Computed values

formula & symmetry & theory & result \\
\hline
NaCu3S2 & #111 & HSE06 & calculated VBM–CBM gap 1.68 eV \\
Sb2(NH3)NHCl12 & P1 & r2SCAN+D4 & formation energy per atom -0.59 eV atom⁻¹ \\